Simulation summary

Ta2Ge (tantalum germanide) in I4/mmm, No. 139 | rVV10 | DOS within ~0.2 eV of EF: 0.482 states/eV per atom | Fermi-surface average of vF: 5.262 10⁵ m/s
InGa3P2As2 in P3m1, at 4 GPa | r²SCAN | minimum optical phonon frequency ω_min at the Γ point (imaginary modes negative): 45.83 cm⁻¹
Fe5Ni intermetallic in P4/mmm, No. 123, uniaxial strain ∥ [001]: +1.5% | r²SCAN (remark: not the ground state) | minimum optical phonon frequency ω_min at the Γ point (imaginary modes negative): 78.43 cm⁻¹
RbBaP (rubidium barium phosphide) in P63/mmc, No. 194 | PBEsol | compression modulus: 30 GPa